An O atom (neighbours Zn at 2.04 Å (which has 4 O), In at 2.07 Å (5 O), In at 2.11 Å (5 O), Zn at 2.15 Å (4 O); 3.03 Å from the defect) at interstitial H (charge -1; as H on metal; nearest metals Zn at 1.6 Å, Zn at 2.4 Å, In at 2.7 Å, In at 3.3 Å and In at 3.4 Å) in amorphous indium-zinc oxide (2:1 In:Zn) was studied in r2SCAN meta-GGA (remark: not checked against measurements; a learned potential made the glass; usually not the lowest form at this charge; without the cell's charged background, about 0.2 eV higher per unit of positive charge; with the core hole its sign may differ), where its initial-state O 1s binding-energy shift (relative to its element's mean in the defect-free film) equals 0.35 eV and its initial-state O 1s binding-energy shift (relative to the same atom without the defect) equals -0.38 eV.